First-principles data

1. 4H-SiC (P63mc), vacancy of Si next to interstitial H, on the hexagonal site of Si, net spin 2 μB at charge -1 and 1 μB at charge -2, in a metastable form at charge -2: r2SCAN + one-dimensional multiphonon theory with HSE06 coupling (remark: the spin is unsure; from an extrapolated curve; such values missed their lab check badly, and real capture can be far faster) direct multiphonon capture cross-section at 300 K (electron capture at charge -1) 1.8e-19 cm²
2. alpha-aluminum oxide, (F_O + H_i) complex, M_tot = 1 μ_B at q = +1, M_tot = 0 μ_B at q = 0: HSE06 + one-dimensional multiphonon theory (remark: one charge is never the lowest (negative U); one vibration describes it poorly; other routes probably dominate; such values missed their lab check badly, and real capture can be far faster) direct multiphonon capture cross-section at 300 K (electron capture at charge +1) 1.8e-17 cm², direct multiphonon capture cross-section at 150 K (electron capture at charge +1) 1.7e-17 cm², direct multiphonon capture cross-section at 450 K (electron capture at charge +1) 3.2e-17 cm², direct multiphonon capture coefficient at 300 K (electron capture at charge +1) 3.4e-10 cm³/s, activation energy of the capture cross-section near 300 K (electron capture at charge +1) 0.02 eV
3. wurtzite gallium nitride, (B_Ga + Li_Ga) complex, M_tot = 1 μ_B at q = -1, M_tot = 0 μ_B at q = -2: HISS + one-dimensional multiphonon theory with HSE06 coupling (remark: depends on where the coupling is taken; such values missed their lab check badly, and real capture can be far faster) direct multiphonon capture cross-section at 300 K (electron capture at charge -1) 1e-24 cm²
4. monoclinic ZrO2 (P21/c), Se on O's site, on the O site with 3 Zr neighbours at a mean 2.09 Å, net spin 0 μB at charge 0 and 1 μB at charge -1: HISS + one-dimensional multiphonon theory with HSE06 coupling (remark: from an extrapolated curve; near or past the s-wave limit, so it only shows fast capture; such values missed their lab check badly, and real capture can be far faster) direct multiphonon capture cross-section at 300 K (electron capture at charge 0) 1.8e-14 cm²